* ThV2H2 (space group No. 191), constrained to the ThCu2H2 lattice: r2SCAN+rVV10 mean density of states in a window of roughly ±0.2 eV centred on EF 0.903 states/eV per atom
* Ag6ZnSn (space group Pmm2), +2.4% biaxial strain in the (100) plane, other dimensions held: AM05 mean density of states in a window of roughly ±0.2 eV centred on EF 0.331 states/eV per atom
* ScNiZn2 (space group Fm-3m): GGA-PBEsol mean density of states in a window of roughly ±0.2 eV centred on EF 0.466 states/eV per atom, mean magnitude of the group velocity on the Fermi surface 5.057 10⁵ m/s, GH 27.83 GPa, VRH-averaged elastic modulus E 77.35 GPa, C11 124.0 GPa, C12 113.4 GPa
* Si2CGe (space group No. 186): LAK mean density of states in a window of roughly ±0.2 eV centred on EF 0.144 states/eV per atom
* antiperovskite La3AlC, biaxially strained by +3% in the (001) plane, cell otherwise fixed: GGA-PBEsol mean density of states in a window of roughly ±0.2 eV centred on EF 0.792 states/eV per atom
* B2 ZrRu: GGA-PBE mean density of states in a window of roughly ±0.2 eV centred on EF 0.314 states/eV per atom, mean magnitude of the group velocity on the Fermi surface 6.586 10⁵ m/s, GH 80.12 GPa, VRH-averaged elastic modulus E 209.7 GPa, C11 333.6 GPa, C12 107.6 GPa
* HfZrNbN3 (space group No. 156), uniaxial strain ε = +1.5% along [0001]: r²SCAN mean density of states in a window of roughly ±0.2 eV centred on EF 0.334 states/eV per atom
* SiGe2C (space group No. 115), uniaxial strain ε = +1.5% along [100]: GFN1-xTB (tight binding) mean density of states in a window of roughly ±0.2 eV centred on EF 0.095 states/eV per atom, strain energy 1.419 meV/atom, uniaxial normal stress (compression negative) 1.673 GPa
* HfZr2Ti2N5 (space group No. 160), -1.5% equibiaxial strain in (0001): GGA-PBE mean density of states in a window of roughly ±0.2 eV centred on EF 0.350 states/eV per atom
* WCSe, two-dimensional (2D) nanosheet: GGA-PBEsol mean density of states in a window of roughly ±0.2 eV centred on EF 0.305 states/eV per atom
* Ta3Nb3Si2 (space group No. 155): DFT-LDA mean density of states in a window of roughly ±0.2 eV centred on EF 1.154 states/eV per atom
* alabandite (MnS): LDA (VWN) (remark: not the ground state) mean density of states in a window of roughly ±0.2 eV centred on EF 0.606 states/eV per atom, mean magnitude of the group velocity on the Fermi surface 5.301 10⁵ m/s, spin polarisation of the electronic states near the Fermi level -15.44 %, maximum site-projected spin moment 3.917 Bohr magnetons; vs expt.: ordered moment 5 μB (α, for Mn, 4.2 K)
* TiWO5 (space group No. 38): RPBE mean density of states in a window of roughly ±0.2 eV centred on EF 0.080 states/eV per atom
* matlockite-type SmOCl, -0.8% equibiaxial strain in (110): GGA-PBEsol mean density of states in a window of roughly ±0.2 eV centred on EF 2.377 states/eV per atom, spin polarisation of the electronic states near the Fermi level 100 %, maximum site-projected spin moment 4.967 Bohr magnetons, strain energy 1.012 meV/atom, average of the two in-plane principal stresses (tension taken as positive) -1.256 GPa
* Be3InPSb2 (space group No. 187), constrained to the Be3InPAs2 lattice: revPBE mean density of states in a window of roughly ±0.2 eV centred on EF 0.236 states/eV per atom
* GeZnSeTe (space group No. 187): rev-vdW-DF2 (remark: doubtful) mean density of states in a window of roughly ±0.2 eV centred on EF 0.141 states/eV per atom
* PtAuSn2 (space group No. 164): PW91 mean density of states in a window of roughly ±0.2 eV centred on EF 0.473 states/eV per atom, mean magnitude of the group velocity on the Fermi surface 7.219 10⁵ m/s
* Pt3SSe5 (space group No. 156), uniaxial strain ε = -1.5% along [11-20]: r2SCAN+rVV10 mean density of states in a window of roughly ±0.2 eV centred on EF 0.169 states/eV per atom
* hcp Ru: GGA-PBE mean density of states in a window of roughly ±0.2 eV centred on EF 0.799 states/eV per atom
* Sn2CGe (space group No. 156), uniaxial strain ε = +2% along [0001]: r²SCAN mean density of states in a window of roughly ±0.2 eV centred on EF 0.225 states/eV per atom, mean magnitude of the group velocity on the Fermi surface 4.043 10⁵ m/s
* CuAuSn (space group I4/mmm), -4.5% biaxial strain in the (110) plane: GGA-PBE mean density of states in a window of roughly ±0.2 eV centred on EF 0.336 states/eV per atom, strain energy 31.95 meV/atom, average of the two in-plane principal stresses (tension taken as positive) -5.326 GPa
* Pb3Si (space group No. 156): rVV10 mean density of states in a window of roughly ±0.2 eV centred on EF 0.489 states/eV per atom
* CoMoSi2 (space group No. 123): optB86b-vdW mean density of states in a window of roughly ±0.2 eV centred on EF 0.729 states/eV per atom, mean magnitude of the group velocity on the Fermi surface 3.873 10⁵ m/s
* SrPt2As2 (space group P4/nmm), -1.5% uniaxial strain along [100]: GGA-PBEsol (remark: doubtful: the k-mesh, or the interpolation on it, may be too coarse) mean density of states in a window of roughly ±0.2 eV centred on EF 0.615 states/eV per atom
* Re2SSe3, two-dimensional (2D) nanosheet: PBE+SOC mean density of states in a window of roughly ±0.2 eV centred on EF 0.268 states/eV per atom
* Pd3NiGeSi3 (space group No. 6): revTPSS mean density of states in a window of roughly ±0.2 eV centred on EF 0.288 states/eV per atom
* FeCo4 (space group C2/m), +1% uniaxial strain along [100]: GGA-PBEsol mean density of states in a window of roughly ±0.2 eV centred on EF 1.014 states/eV per atom, spin polarisation of the electronic states near the Fermi level -66.38 %, maximum site-projected spin moment 2.484 Bohr magnetons, strain energy 1.087 meV/atom, uniaxial normal stress (compression negative) 3.328 GPa
* Ti2PtZn (space group No. 99): LAK mean density of states in a window of roughly ±0.2 eV centred on EF 0.510 states/eV per atom, mean magnitude of the group velocity on the Fermi surface 3.788 10⁵ m/s
* AgIn2 (space group I4/mmm), at 1 GPa: WC mean density of states in a window of roughly ±0.2 eV centred on EF 0.430 states/eV per atom, mean magnitude of the group velocity on the Fermi surface 11.54 10⁵ m/s
* face-centered cubic Au: r²SCAN mean density of states in a window of roughly ±0.2 eV centred on EF 0.264 states/eV per atom, mean magnitude of the group velocity on the Fermi surface 14.40 10⁵ m/s
* GeSb2Se2Te2 (space group No. 166), at p = 1 GPa: GGA-PBEsol mean density of states in a window of roughly ±0.2 eV centred on EF 0.442 states/eV per atom
* ZrCrN2 (space group No. 123): GGA-PBEsol mean density of states in a window of roughly ±0.2 eV centred on EF 0.354 states/eV per atom, mean magnitude of the group velocity on the Fermi surface 5.768 10⁵ m/s, spin polarisation of the electronic states near the Fermi level 17.50 %, maximum site-projected spin moment 2.687 Bohr magnetons